Simulation summary

1. gas-phase addition Nb((CH3)3CN)(N(CH3)2)3 + SiH4 → NbH(SiH3NC(CH3)3)(N(CH3)2)3: ωB97X-D3(BJ) interatomic distance of the former Si–H bond in the product 4.85 angstrom, BO_Mayer(Si–H) of the broken bond in the product 0.00, Nb-H distance in the product (new bond) 1.73 angstrom, Mayer's bond order for the new niobium-hydrogen bond in the reaction product 0.91, Si-N distance in the product (new bond) 1.71 angstrom, Mayer's bond order for the new silicon-nitrogen bond in the reaction product 1.06
2. pristine Ru(0001), reaction HfCl4 → HfCl3* + Cl* at a full inhibitor layer of methanethiol (bound by MeSH → CH3S* + ½ H2; 6.3 per nm²), 1.57 nm² slab cell, gas phase at 10 Pa: transition-state theory on optB88-vdW//r²SCAN+rVV10 (remark: not checked against measurements; an unconfirmed saddle; with estimated vibrations) Arrhenius parameter E_a for the rate constant from the adsorbed state at 250 °C 0.64 eV, decadic logarithm of the rate coefficient in s⁻¹ for reaction out of the adsorbed state at 250 °C 7.0, log10(k_rev/s⁻¹) at 250 °C 9.9, log10(r_fwd / s⁻¹) per site at 250 °C, reverse reaction neglected 1.4
3. Mg-doped polar orthorhombic Hf₀.₅Zr₀.₅O₂ (Pca2₁) with Mg on 3.12% of cation sites and charge-compensating vacancies on 1.56% of O sites, (001) film, ε_xx = ε_yy = -3%, single SQS cell (Zr₁₆Hf₁₅MgO₆₃): HSE06 on r²SCAN+rVV10 geometries (remark: not checked against measurements) calculated band gap E_g (counting any defect levels) 5.3 eV
4. CuAu-ordered GaAlAs2 (P-4m2), Pb on Al's site, an ordered alloy, with the pure elements as reservoirs: HSE06 hybrid DFT (remark: not checked against measurements) formation energy with the Fermi level at midgap 2.07 eV, q minimizing the formation energy E_f(q) at E_F = E_g/2 above the VBM 1 e, ΔE_f(q = +1) with the Fermi energy at the VBM 1.15 eV, ΔE_f(q = 0) with the Fermi energy at the VBM 2.63 eV, ΔE_f(q = -1) with the Fermi energy at the VBM 4.43 eV
5. indium gallium oxide (amorphous, 2 In per 1 Ga), O atom (bonded to 2 In and 1 Ga; to 3 In and 1 Ga without the defect; 3.94 Å from the defect) at interstitial H (charge +1; as a hydroxyl; nearest metals In at 2.6 Å, In at 2.6 Å, In at 2.9 Å, In at 3.2 Å and Ga at 3.4 Å): r2SCAN meta-GGA (remark: such values missed their lab check; a learned potential made the glass) ¹⁷O C_Q 4.41 MHz, asymmetry parameter of the nuclear quadrupole interaction 0.63
6. amorphous SiO2 with 4.1 Si-CH3 per nm², etch step (*O)3Si(CH3) + HF(g) + H2O(g) → (*O)3SiF + CH4(g) + H2O(g) (HF replacing CH3, with H2O as the proton's relay), four-coordinate silicon site, initial bond distances 1.62, 1.64 and 1.67 Å to oxygen and 1.85 Å to carbon, 1.45 nm² cell: HSE06-D3(BJ)//r²SCAN+rVV10 (remark: not checked against measurements; may include the release of crowding strain; one patch of a glass that a learned potential made; one site of one small amorphous model) energy of the separated products relative to the separated reactants -1.56 eV, reaction energy before product desorption, relative to the separated reactants -1.95 eV, desorption energy of the two gaseous products together 0.39 eV
7. amorphous InGaZnO_x (In/Ga/Zn molar ratio 1/2/1), In atom (neighbours O at 2.13, 2.18, 2.20, 2.22 and 2.46 Å; nearest metal Zn at 3.15 Å; 1.93 Å from the defect) with the most spin in its sphere at an O vacancy (charge +1; the missing O was bonded to 1 In, 1 Ga and 1 Zn; nearest metals In at 1.9 Å, Zn at 2.0 Å, Ga at 2.7 Å, Zn at 3.4 Å and Ga at 3.5 Å): LAK on r²SCAN geometries (remark: a learned potential made the glass; it may ionize in a larger cell; this form is never the stable one in HSE06) s-orbital spin population in the atom's PAW sphere 0.127 electrons, p-projected spin density integrated over the atomic PAW sphere 0.070 electrons, d-projected spin population within the atomic PAW sphere 0.002 electrons
8. H transfer from H₂O* to hfac* to form Hhfac* and OH* on the Ir(211) surface, Hhfac: hexafluoroacetylacetone (enol), hfac: hexafluoroacetylacetonate: rev-vdW-DF2 length of the breaking O-H bond in the transition state 1.20 angstrom, length of the forming O-H bond in the transition state 1.25 angstrom, TS imaginary mode frequency with a frozen slab (absolute value) 742 cm-1, net QTAIM charge on the adsorbate in the transition state -1.13 e, ZPE correction to E_a,fwd -0.10 eV
9. YF₃ (010), reaction Y(acac)2* + F* + Sn(acac)2(g) → Y(acac)3* + SnF(acac)(g) at a top Y atom (originally bonded to 8 F), 1.66 nm^2 surface supercell: RPBE//r²SCAN+rVV10 (remark: not checked against measurements; a state may be metastable) reaction energy of the ligand's uptake 1.44 eV
10. substitutional Mn at the Ir site of the Σ5 (310)[001] symmetric tilt grain boundary in CsCl-type IrAl, A = 0.85 nm² per solute: RPBE (remark: not checked against measurements) min E_seg vs. substitutional solute in bulk IrAl (E_seg < 0: segregation favored) 0.19 eV
11. H₃PO₄-assisted hydrolysis of the Si–O bond in the silicon oxynitride cluster model Si(NH₂)₃-OSiH₃ in aqueous solution, extra explicit waters: 3, etchant: 1 M, mechanism: associative: ωB97M-V/C-PCM//B3LYP-D4 (remark: this method missed its lab check; in ωB97M-V/SMD it lies below a neighboring minimum, so is no barrier from that side) free energy at 25 °C of the third activated complex (2 hydrogen transfers) with the separated reactants taken as zero 20.6 kJ mol⁻¹, G_rel of the 4th TS (H transfer, 25 °C, zero at separated reactants) -24.7 kJ mol⁻¹
12. Al-doped polar orthorhombic HfO₂ (Pca2₁) with Al on 6.25% of cation sites and charge-compensating vacancies on 1.56% of O sites, biaxially strained (+2%) (001) film, one Hf₃₀Al₂O₆₃ special quasi-random supercell, monodomain state, direction 1 the long axis and direction 3 the polar axis, with P measured from fluorite: r²SCAN+rVV10 (remark: not checked against measurements) stiffness matrix element C44 79 GPa, stiffness matrix element C55 40 GPa, stiffness matrix element C66 86 GPa
13. wurtzite CoO(0001) with 5.7 bridging OH per nm² (a model of cobalt's native oxide), reaction OH* + H2 → H* + H2O, 1.40 nm² cell: rev-vdW-DF2//r²SCAN+rVV10 (remark: r2SCAN+rVV10 missed its lab check on barriers; this method nearly closes the oxide's gap) ΔE‡ (from the adsorbed state) 0.29 eV, transition-state energy referenced to the reactants at infinite separation 0.24 eV
14. the a fault with a vector of about [0.25 -0.5 0.25], which began as the Al-rich antiphase boundary on (1 0 1) with displacement vector 1/2[1 -1 0] in L12 Al3Lu: r2SCAN meta-GGA (remark: not checked against measurements; it slid to another displacement vector as it relaxed) specific energy of the antiphase boundary, referenced to an elemental aluminum reservoir 0.366 J/m2
15. MoCl₄ on Mo(110) with 23.2 preadsorbed B atoms per nm², cell cross-section 1.12 nm^2: rev-vdW-DF2 (remark: this method missed its lab check on clean surfaces; an adsorbed state may be short-lived) E_ads (negative if bound) -3.87 eV
16. amorphous InGaZnO_x (In/Ga/Zn molar ratio 1/1/4), Zn atom (bonded to 4 O and 1 H; to 4 O without the defect; 1.70 Å from the defect) at an O vacancy holding one H (charge -1; as H on metal; the missing O was bonded to 4 Zn; nearest metals Zn at 1.5 Å, Zn at 1.7 Å, In at 2.1 Å, Zn at 2.7 Å and Zn at 3.3 Å): r2SCAN meta-GGA (remark: not checked against measurements; a learned potential made the glass; it may ionize in a larger cell; metals trap two of the electrons, and in HSE06 such forms are almost never as stable as charge +1; without the cell's charged background, about 0.2 eV higher per unit of positive charge; with the core hole its sign may differ) initial-state contribution to the Zn 1s binding energy shift from the average over Zn atoms in the defect-free film -0.09 eV, initial-state Zn 1s core-level shift (CLS) from the same atom's binding energy in the pristine structure -0.01 eV
17. La3ZrSb5 (P63/mcm), r2SCAN structure: HSE06 + Boltzmann transport with a constant mean free path (remark: the same calculation in r2SCAN missed its lab check; without dispersion, so weakly bound layers or chains may lie too far apart; may not be converged; so anisotropic that a polycrystal's value can lie far from the mean) initial slope dρ_H/dB of the ordinary Hall resistivity for B ∥ a at 295 K (negative if electron-like) 9.93 ×10⁻¹⁰ m³/C, ordinary Hall coefficient R_0 in the low-field limit (T = 295 K, H ∥ c, negative for electrons) -2.28 ×10⁻¹⁰ m³/C, ordinary ⟨R_H⟩ (295 K, B → 0, orientation average) 5.86 ×10⁻¹⁰ m³/C
18. reaction WOCl4(g) + 10 SiH3Cl(g) → WSi2(s) + 7 SiCl2(g) + SiO(g) + 15 H2(g): RPBE//rev-vdW-DF2 (remark: this method missed its lab check, putting depositions too far uphill) ΔE_elec of reaction 7.90 eV, reaction free energy at 200 °C with each gas at 1 bar -0.01 eV, reaction free energy at 300 °C with each gas at 1 bar -1.48 eV, reaction free energy at 400 °C with each gas at 1 bar -2.96 eV
19. pristine W(110), tetrakis(dimethylamido)hafnium adsorbed on a full inhibitor layer of methoxytrimethylsilane (bound by SiMe3(OMe) → SiC4H11O* + ½ H2; 2.7 per nm²), less one molecule per cell,, simulation cell cross-section 1.48 nm²: transition-state theory on r²SCAN+rVV10 (remark: not checked against measurements; with estimated vibrations) Arrhenius parameter E_a of molecular desorption at 250 °C 1.00 eV, lg(A/s⁻¹) for desorption of the undissociated molecule, T = 250 °C 19.1, 150 °C rate constant for desorption as the intact molecule, as log10(k/s⁻¹) 7.2, 250 °C rate constant for desorption as the intact molecule, as log10(k/s⁻¹) 9.5, 350 °C rate constant for desorption as the intact molecule, as log10(k/s⁻¹) 11.0
20. SiO₂ on polar 4H-SiC surfaces, C atom (bonded to 1 C at 1.66 Å and 3 Si at 1.92 to 1.93 Å; bonded to the added C; 5.8 Å into the 4H-SiC from the interface at the C face (000-1) of 4H-SiC) at C on Si's site (charge 0; 6.4 Å into the 4H-SiC from the interface at the C face (000-1) of 4H-SiC) in a stack: HSE06 ΔSCF (remark: atoms' shifts narrowly missed their lab check; one small model of the interface) ΔBE(C 1s) vs. the interior average of defect-free 4H-SiC 0.65 eV
21. a-SiOₓ (x = 1.5, Si₄₄O₆₆ model), reaction Si-O + HF → Si-F + H-O of one molecule with one Si-O bond, at one 1.63 Å bond picked as typical, with the attacked Si bonded to 3 O and 1 Si, and the leaving O to 2 Si at an angle of 137° to the bond, at the transition state: r²SCAN+rVV10 (remark: the glass is a bond-switching model) ν_imag (rest of the glass frozen) 85 cm-1, r(Si_attacked–O_leaving) 1.82 angstrom, interatomic distance from the attacked Si center to the F of the reacting molecule 1.93 angstrom, distance of the transferred hydrogen atom from the molecule's fluorine atom 1.52 angstrom, interatomic distance between the departing O and the migrating H 1.02 angstrom
22. Al(N(CH₃)₂)2* → Al(N(CH₃)₂)* + N(CH₃)₂* on the Al/Sc-terminated Al₃Sc(111) surface: RPBE//rev-vdW-DF2 (remark: this method puts whole depositions too far uphill) reaction energy E_rxn, non-interacting separate adsorbates 0.24 eV
23. oxygen interstitial in low-density a-InGaZnO₄ with a density of 4.75 g cm⁻³, peroxide-type site, coordination in charge state 0: O_a (Zn 1.92 Å, In 2.20 Å), O_b (In 2.14 Å, In 2.31 Å): r2SCAN meta-GGA (remark: a learned potential made the glass; not checked against measurements, and a related check on crystals missed; a single hole may be bound too weakly; one site in one model; includes a lasting rearrangement of the glass) effective correlation energy U_eff -0.66 eV
24. gaseous GeF4(OMe2), name: (dimethyl ether)tetrafluorogermanium: ωB97M-V without VV10//ωB97X-D3(BJ) (remark: not checked against measurements) electronic contribution to the mean static polarizability 8.86 Å^3